DFT results

clean Cu(100), ordered monolayer of the phosphonic acid C12H27O3P (R-PO(OH)2 → RPO3* + H2, R = dodecyl), 1-molecule cell, 3.94 molecules/nm² by rev-vdW-DF2 (remark: not checked against measurements) → average reaction energy per adsorbate (uncoated surface and gas as reference, negative = favourable) -2.20 eV, SAM formation energy per area vs the unfunctionalized surface and gas-phase precursor (favorable when negative) -8.7 eV/nm², φ (uncoated substrate) 4.82 eV
clean monoclinic WO3(001), ordered monolayer of the alcohol C18H38O (R-OH → RO* + H*, R = octadecyl, H* on a surface anion), 1-molecule cell, 1.84 molecules/nm² by r2SCAN+rVV10 on rev-vdW-DF2 geometries (remark: not checked against measurements; protons moved, so the layer isn't quite the equation's product) → average reaction energy per adsorbate (uncoated surface and gas as reference, negative = favourable) -2.63 eV
clean α-Al2O3(0001) surface, ordered monolayer of the carboxylic acid C5H10O2 (R-COOH → RCOO* + H*, R = butyl, H* on a surface anion), 1-molecule cell, 2.56 molecules/nm² by r2SCAN+rVV10 on rev-vdW-DF2 geometries (remark: not checked against measurements) → average reaction energy per adsorbate (uncoated surface and gas as reference, negative = favourable) -2.82 eV
clean Mo(110), ordered monolayer of the phosphonic acid C6H7O3P (R-PO(OH)2 → RPO3* + H2, R = phenyl), 1-molecule cell, 3.58 molecules/nm² by r2SCAN+rVV10 on rev-vdW-DF2 geometries (remark: not checked against measurements) → average reaction energy per adsorbate (uncoated surface and gas as reference, negative = favourable) -3.86 eV, φ (uncoated substrate) 4.76 eV
clean W(110), ordered monolayer of the thiol C10H5F17S (R-SH → RS* + ½ H2, R = 1H,1H,2H,2H-perfluorodecyl), 1-molecule cell, 2.36 molecules/nm² by r2SCAN+rVV10 on rev-vdW-DF2 geometries (remark: not checked against measurements) → average reaction energy per adsorbate (uncoated surface and gas as reference, negative = favourable) -3.47 eV, φ (uncoated substrate) 5.01 eV
clean monoclinic HfO2(-111), ordered monolayer of the alcohol C18H38O (R-OH → RO* + H*, R = octadecyl, H* on a surface anion), 1-molecule cell, 2.29 molecules/nm² by BEEF-vdW on rev-vdW-DF2 geometries (remark: not checked against measurements) → average reaction energy per adsorbate (uncoated surface and gas as reference, negative = favourable) -2.42 eV
clean monoclinic ZrO2(-111), ordered monolayer of the thiol C6H6S (R-SH → RS* + H*, R = phenyl, H* on a surface anion), 1-molecule cell, 2.25 molecules/nm² by rev-vdW-DF2 (remark: not checked against measurements) → average reaction energy per adsorbate (uncoated surface and gas as reference, negative = favourable) -1.90 eV, SAM formation energy per area vs the unfunctionalized surface and gas-phase precursor (favorable when negative) -4.3 eV/nm²
bare anatase TiO2(101), ordered monolayer of the amine C4H11N (R-NH2 → RNH2*, R = butyl), 2.58 molecules per nm², 1 per cell by BEEF-vdW on rev-vdW-DF2 geometries (remark: not checked against measurements) → average reaction energy per adsorbate (uncoated surface and gas as reference, negative = favourable) -1.16 eV
bare TiN(100), ordered monolayer of the amine C6H7N (R-NH2 → RNH2*, R = phenyl), 3.2 molecules per nm², 2 per cell by optB88-vdW on rev-vdW-DF2 geometries (remark: not checked against measurements) → average reaction energy per adsorbate (uncoated surface and gas as reference, negative = favourable) -1.37 eV
bare Au(111), ordered monolayer of the alkyne C10H18 (R-C≡CH → RCC* + ½ H2, R = octyl), 3.92 molecules per nm², 2 per cell by optB88-vdW on rev-vdW-DF2 geometries (remark: not checked against measurements; without the herringbone reconstruction) → average reaction energy per adsorbate (uncoated surface and gas as reference, negative = favourable) -0.60 eV
unfunctionalized Cu2O(111), ordered monolayer of the thiol C6H6S (R-SH → RS* + H*, R = phenyl, H* on a surface anion), 1-molecule cell, 3.23 molecules/nm² by optB88-vdW on rev-vdW-DF2 geometries (remark: not checked against measurements; a non-stoichiometric surface may be more stable; includes a rearrangement of the surface) → average reaction energy per adsorbate (uncoated surface and gas as reference, negative = favourable) -2.28 eV